compound  symmetry  case  method  result
I6Li2Te  #148  -  RS-DDH  theoretical direct gap Eg,dir 3.040 eV
Sr2HfS4  I4/mmm  on the lattice of Ba2HfS4  r2SCANh  theoretical direct gap Eg,dir 1.965 eV; median of the energy distribution of optical transitions 5.948 eV